Simulation summary

Calculations on a rhodium substitutional (Rh_Si) in c-Si (charge 0, spin 1/2, about C3v symmetry, nucleus: Si with 4 Si at 2.35 to 2.36 Å, 3.79 Å from the atom with the most spin, mean of 3 alike) with DD-PBE0 on HSE06 geometries (remark: sensitive to the k-mesh; the isotropic part lacks core polarization) yield a ²⁹Si isotropic hyperfine coupling constant of -22.4 MHz and a ²⁹Si anisotropic HFCC A_aniso (A∥ = A_iso + 2A_aniso) of -3.53 MHz.